LAK + Boltzmann transport with a constant mean free path gives Nb3B3C [Cmcm, No. 63] (r2SCAN-relaxed structure, c < a < b) (remark: the same calculation in r2SCAN missed its lab check; so anisotropic that a polycrystal's value can lie far from the mean) an ordinary Hall effect (OHE) coefficient in a weak a-axis magnetic field at 295 K (negative for electrons) of -6.54 ×10⁻¹⁰ m³/C, a low-field ordinary Hall constant at 295 K for a field applied along the b direction (positive if hole-like) of -1.49 ×10⁻¹⁰ m³/C, an ordinary weak-field Hall coefficient at 295 K with the field along the c axis (negative for electron-like carriers) of -5.79 ×10⁻¹⁰ m³/C and a direction-averaged ordinary low-field Hall coefficient RH at 295 K (negative for electrons) of -4.61 ×10⁻¹⁰ m³/C.
r2SCAN + Boltzmann transport with electron-phonon scattering gives intermetallic Li2CdPb [Fm-3m, No. 225] (remark: this method missed its lab check on Hall coefficients for a constant mean free path; may not be converged) an ordinary RH (295 K, B → 0) of 0.092 ×10⁻¹⁰ m³/C and a phonon-limited μH(295 K) of 0.49 cm2/V·s.
r2SCAN+SOC + Boltzmann transport with a constant relaxation time gives intermetallic CaHg2 [P6/mmm, No. 191] (r2SCAN-optimized geometry) (remark: the same calculation in r2SCAN missed its lab check on Hall coefficients for a constant mean free path) an ordinary Hall effect (OHE) coefficient in a weak a-axis magnetic field at 295 K (negative for electrons) of 1.53 ×10⁻¹⁰ m³/C, an ordinary weak-field Hall coefficient at 295 K with the field along the c axis (negative for electron-like carriers) of 13.6 ×10⁻¹⁰ m³/C and a direction-averaged ordinary low-field Hall coefficient RH at 295 K (negative for electrons) of 5.56 ×10⁻¹⁰ m³/C.
PBEsol + Boltzmann transport with a constant mean free path predicts that L12 LaPb3 [Pm-3m] (r2SCAN structure) (remark: the same calculation in r2SCAN missed its lab check; the mean Hall coefficient's sign depends on the scattering that is assumed) has an ordinary RH (295 K, B → 0) of 1.32 ×10⁻¹⁰ m³/C.
r2SCAN+SOC + Boltzmann transport with a constant relaxation time gives MgPd2 [Pnma] (r2SCAN structure, axes b < a < c) (remark: the same calculation in r2SCAN missed its lab check on Hall coefficients for a constant mean free path; so anisotropic that a polycrystal's value can lie far from the mean) an ordinary Hall effect (OHE) coefficient in a weak a-axis magnetic field at 295 K (negative for electrons) of -4.75 ×10⁻¹⁰ m³/C, a low-field ordinary Hall constant at 295 K for a field applied along the b direction (positive if hole-like) of -3.20 ×10⁻¹⁰ m³/C, an ordinary weak-field Hall coefficient at 295 K with the field along the c axis (negative for electron-like carriers) of -2.50 ×10⁻¹⁰ m³/C and a direction-averaged ordinary low-field Hall coefficient RH at 295 K (negative for electrons) of -3.48 ×10⁻¹⁰ m³/C.
HSE06 + Boltzmann transport with a constant relaxation time predicts that ZrIrSi (zirconium iridium silicide) [Pnma, No. 62] (relaxed using the r2SCAN functional, b the shortest axis and c the longest) (remark: the same calculation in r2SCAN missed its lab check on Hall coefficients for a constant mean free path; the mean Hall coefficient's sign depends on the scattering that is assumed) has an ordinary Hall effect (OHE) coefficient in a weak a-axis magnetic field at 295 K (negative for electrons) of -0.308 ×10⁻¹⁰ m³/C, a low-field ordinary Hall constant at 295 K for a field applied along the b direction (positive if hole-like) of 1.21 ×10⁻¹⁰ m³/C, an ordinary weak-field Hall coefficient at 295 K with the field along the c axis (negative for electron-like carriers) of -2.76 ×10⁻¹⁰ m³/C and a direction-averaged ordinary low-field Hall coefficient RH at 295 K (negative for electrons) of -0.620 ×10⁻¹⁰ m³/C.
HSE06 + Boltzmann transport with a constant mean free path predicts that Pt2In3 [P-3m1] (r2SCAN structure) (remark: the same calculation in r2SCAN missed its lab check) has an ordinary Hall effect (OHE) coefficient in a weak a-axis magnetic field at 295 K (negative for electrons) of 4.05 ×10⁻¹⁰ m³/C, an ordinary weak-field Hall coefficient at 295 K with the field along the c axis (negative for electron-like carriers) of 4.70 ×10⁻¹⁰ m³/C and a direction-averaged ordinary low-field Hall coefficient RH at 295 K (negative for electrons) of 4.27 ×10⁻¹⁰ m³/C.
HSE06 + Boltzmann transport with a constant mean free path predicts that ordered Mg0.75Hg0.25 [P63/mmc, No. 194] (r2SCAN-optimized geometry) (remark: the same calculation in r2SCAN missed its lab check; a component's sign depends on the scattering that is assumed) has an ordinary Hall effect (OHE) coefficient in a weak a-axis magnetic field at 295 K (negative for electrons) of -7.65 ×10⁻¹⁰ m³/C, an ordinary weak-field Hall coefficient at 295 K with the field along the c axis (negative for electron-like carriers) of -0.497 ×10⁻¹⁰ m³/C and a direction-averaged ordinary low-field Hall coefficient RH at 295 K (negative for electrons) of -5.26 ×10⁻¹⁰ m³/C.
LAK + Boltzmann transport with a constant mean free path predicts that Ir2Al9 [P21/c] (r2SCAN structure, axes a < b < c) (remark: the same calculation in r2SCAN missed its lab check; a component's sign depends on the scattering that is assumed) has a direction-averaged ordinary low-field Hall coefficient RH at 295 K (negative for electrons) of 2.44 ×10⁻¹⁰ m³/C.
r2SCAN + Boltzmann transport with a constant relaxation time gives CaAuCd [Pnma] (r2SCAN structure, axes b < a < c) (remark: this method missed its lab check on Hall coefficients for a constant mean free path; a component's sign depends on the scattering that is assumed) an ordinary Hall effect (OHE) coefficient in a weak a-axis magnetic field at 295 K (negative for electrons) of 3.89 ×10⁻¹⁰ m³/C, a low-field ordinary Hall constant at 295 K for a field applied along the b direction (positive if hole-like) of -2.39 ×10⁻¹⁰ m³/C, an ordinary weak-field Hall coefficient at 295 K with the field along the c axis (negative for electron-like carriers) of -0.171 ×10⁻¹⁰ m³/C and a direction-averaged ordinary low-field Hall coefficient RH at 295 K (negative for electrons) of 0.443 ×10⁻¹⁰ m³/C.
r2SCAN + Boltzmann transport with a constant mean free path gives Heusler Ni2NbGa [Fm-3m] (r2SCAN structure) (remark: this method missed its lab check; the lattice has imaginary phonons at 295 K in one or more functionals) an ordinary RH (295 K, B → 0) of 3.00 ×10⁻¹⁰ m³/C.
r2SCAN+SOC + Boltzmann transport with a constant mean free path predicts that intermetallic Pt3Tl2 [P63/mmc, No. 194] (r2SCAN-optimized geometry) (remark: the same calculation in r2SCAN missed its lab check; the mean Hall coefficient's sign depends on the scattering that is assumed) has an ordinary Hall effect (OHE) coefficient in a weak a-axis magnetic field at 295 K (negative for electrons) of -28.7 ×10⁻¹⁰ m³/C, an ordinary weak-field Hall coefficient at 295 K with the field along the c axis (negative for electron-like carriers) of 34.3 ×10⁻¹⁰ m³/C and a direction-averaged ordinary low-field Hall coefficient RH at 295 K (negative for electrons) of -7.72 ×10⁻¹⁰ m³/C.
PBEsol + Boltzmann transport with a constant mean free path predicts that LaPdSb2 [P4/nmm] (r2SCAN structure) (remark: the same calculation in r2SCAN missed its lab check; without dispersion, so weakly bound layers or chains may lie too far apart; the mean Hall coefficient's sign depends on the scattering that is assumed; so anisotropic that a polycrystal's value can lie far from the mean) has an ordinary Hall effect (OHE) coefficient in a weak a-axis magnetic field at 295 K (negative for electrons) of 4.57 ×10⁻¹⁰ m³/C, an ordinary weak-field Hall coefficient at 295 K with the field along the c axis (negative for electron-like carriers) of 0.806 ×10⁻¹⁰ m³/C and a direction-averaged ordinary low-field Hall coefficient RH at 295 K (negative for electrons) of 3.31 ×10⁻¹⁰ m³/C.
LAK + Boltzmann transport with a constant mean free path gives Zr3NiO (zirconium nickel oxide) [Cmcm, No. 63] (relaxed using the r2SCAN functional, a the shortest axis and b the longest) (remark: the same calculation in r2SCAN missed its lab check; a component's sign depends on the scattering that is assumed) an ordinary Hall effect (OHE) coefficient in a weak a-axis magnetic field at 295 K (negative for electrons) of -1.69 ×10⁻¹⁰ m³/C, a low-field ordinary Hall constant at 295 K for a field applied along the b direction (positive if hole-like) of -2.97 ×10⁻¹⁰ m³/C, an ordinary weak-field Hall coefficient at 295 K with the field along the c axis (negative for electron-like carriers) of 0.438 ×10⁻¹⁰ m³/C and a direction-averaged ordinary low-field Hall coefficient RH at 295 K (negative for electrons) of -1.41 ×10⁻¹⁰ m³/C.
HSE06 + Boltzmann transport with a constant relaxation time predicts that intermetallic Lu4PdGa12 [Im-3m, No. 229] (r2SCAN-optimized geometry) (remark: the same calculation in r2SCAN missed its lab check on Hall coefficients for a constant mean free path) has an ordinary RH (295 K, B → 0) of 1.40 ×10⁻¹⁰ m³/C.
r2SCAN+SOC + Boltzmann transport with a constant relaxation time predicts that Rh [Fm-3m] (r2SCAN structure) (remark: the same calculation in r2SCAN missed its lab check on Hall coefficients for a constant mean free path) has an ordinary RH (295 K, B → 0) of 0.447 ×10⁻¹⁰ m³/C.
RPBE + Boltzmann transport with electron-phonon scattering predicts that CrB-type ZrSi (lattice parameters ordered b > a > c) (remark: the same calculation in r2SCAN missed its lab check on Hall coefficients for a constant mean free path) has an ordinary Hall effect (OHE) coefficient in a weak a-axis magnetic field at 295 K (negative for electrons) of -11.0 ×10⁻¹⁰ m³/C, a low-field ordinary Hall constant at 295 K for a field applied along the b direction (positive if hole-like) of 2.11 ×10⁻¹⁰ m³/C, an ordinary weak-field Hall coefficient at 295 K with the field along the c axis (negative for electron-like carriers) of -19.1 ×10⁻¹⁰ m³/C, a direction-averaged ordinary low-field Hall coefficient RH at 295 K (negative for electrons) of -9.30 ×10⁻¹⁰ m³/C and a μ_Hall (295 K, e-ph scattering only, from direction-averaged quantities) of 68 cm2/V·s.
r2SCAN+SOC + Boltzmann transport with a constant mean free path predicts that NbIrSi (niobium iridium silicide) [Pnma, No. 62] (relaxed using the r2SCAN functional, b the shortest axis and c the longest) (remark: the same calculation in r2SCAN missed its lab check; a component's sign depends on the scattering that is assumed) has an ordinary Hall effect (OHE) coefficient in a weak a-axis magnetic field at 295 K (negative for electrons) of 6.57 ×10⁻¹⁰ m³/C, a low-field ordinary Hall constant at 295 K for a field applied along the b direction (positive if hole-like) of -0.972 ×10⁻¹⁰ m³/C, an ordinary weak-field Hall coefficient at 295 K with the field along the c axis (negative for electron-like carriers) of -17.8 ×10⁻¹⁰ m³/C and a direction-averaged ordinary low-field Hall coefficient RH at 295 K (negative for electrons) of -4.07 ×10⁻¹⁰ m³/C.
r2SCAN+SOC + Boltzmann transport with a constant mean free path predicts that intermetallic NaPb3 [Pm-3m, No. 221] (r2SCAN-optimized geometry) (remark: the same calculation in r2SCAN missed its lab check) has an ordinary RH (295 K, B → 0) of -2.99 ×10⁻¹⁰ m³/C.
HSE06 + Boltzmann transport with a constant mean free path gives intermetallic Ca2In [Pnma, No. 62] (relaxed using the r2SCAN functional, b the shortest axis and c the longest) (remark: the same calculation in r2SCAN missed its lab check) an ordinary Hall effect (OHE) coefficient in a weak a-axis magnetic field at 295 K (negative for electrons) of -5.82 ×10⁻¹⁰ m³/C, a low-field ordinary Hall constant at 295 K for a field applied along the b direction (positive if hole-like) of -0.442 ×10⁻¹⁰ m³/C, an ordinary weak-field Hall coefficient at 295 K with the field along the c axis (negative for electron-like carriers) of -2.94 ×10⁻¹⁰ m³/C and a direction-averaged ordinary low-field Hall coefficient RH at 295 K (negative for electrons) of -3.07 ×10⁻¹⁰ m³/C.
PBEsol + Boltzmann transport with a constant mean free path gives LaNi2AsN [Cmcm] (r2SCAN structure, axes a < c < b) (remark: the same calculation in r2SCAN missed its lab check; a component's sign depends on the scattering that is assumed) an ordinary Hall effect (OHE) coefficient in a weak a-axis magnetic field at 295 K (negative for electrons) of -0.025 ×10⁻¹⁰ m³/C, a low-field ordinary Hall constant at 295 K for a field applied along the b direction (positive if hole-like) of -0.995 ×10⁻¹⁰ m³/C, an ordinary weak-field Hall coefficient at 295 K with the field along the c axis (negative for electron-like carriers) of -1.62 ×10⁻¹⁰ m³/C and a direction-averaged ordinary low-field Hall coefficient RH at 295 K (negative for electrons) of -0.880 ×10⁻¹⁰ m³/C.
PBEsol + Boltzmann transport with a constant mean free path predicts that intermetallic SrAu5 [P6/mmm, No. 191] (r2SCAN-optimized geometry) (remark: the same calculation in r2SCAN missed its lab check) has an ordinary Hall effect (OHE) coefficient in a weak a-axis magnetic field at 295 K (negative for electrons) of -2.56 ×10⁻¹⁰ m³/C, an ordinary weak-field Hall coefficient at 295 K with the field along the c axis (negative for electron-like carriers) of -4.98 ×10⁻¹⁰ m³/C and a direction-averaged ordinary low-field Hall coefficient RH at 295 K (negative for electrons) of -3.37 ×10⁻¹⁰ m³/C.
r2SCAN+SOC + Boltzmann transport with a constant mean free path gives intermetallic YPdZn [P-62m, No. 189] (r2SCAN-optimized geometry) (remark: the same calculation in r2SCAN missed its lab check; a component's sign depends on the scattering that is assumed; so anisotropic that a polycrystal's value can lie far from the mean) an ordinary Hall effect (OHE) coefficient in a weak a-axis magnetic field at 295 K (negative for electrons) of -2.13 ×10⁻¹⁰ m³/C, an ordinary weak-field Hall coefficient at 295 K with the field along the c axis (negative for electron-like carriers) of 0.652 ×10⁻¹⁰ m³/C and a direction-averaged ordinary low-field Hall coefficient RH at 295 K (negative for electrons) of -1.20 ×10⁻¹⁰ m³/C.
HSE06 + Boltzmann transport with a constant relaxation time gives intermetallic LuNiGa2 [Cmcm, No. 63] (relaxed using the r2SCAN functional, a the shortest axis and b the longest) (remark: the same calculation in r2SCAN missed its lab check on Hall coefficients for a constant mean free path) an ordinary Hall effect (OHE) coefficient in a weak a-axis magnetic field at 295 K (negative for electrons) of 1.66 ×10⁻¹⁰ m³/C, a low-field ordinary Hall constant at 295 K for a field applied along the b direction (positive if hole-like) of 5.71 ×10⁻¹⁰ m³/C, an ordinary weak-field Hall coefficient at 295 K with the field along the c axis (negative for electron-like carriers) of 3.63 ×10⁻¹⁰ m³/C and a direction-averaged ordinary low-field Hall coefficient RH at 295 K (negative for electrons) of 3.67 ×10⁻¹⁰ m³/C.